Calculated properties

amorphous InGaZnO4 (cooled at 270 K/ps), Ga atom (bonded to 4 O; 3.94 Å from the defect) at interstitial H (charge -1; as H on metal; nearest metals In at 1.8 Å, Zn at 2.0 Å, Zn at 2.5 Å, Ga at 3.2 Å and Zn at 3.2 Å)
functional: HSE06 on r2SCAN geometries
remark: such values missed their lab check; a learned potential made the glass; usually not the lowest form at this charge; includes a lasting rearrangement of the glass
gallium-71 quadrupolar coupling C_Q: 19.2 MHz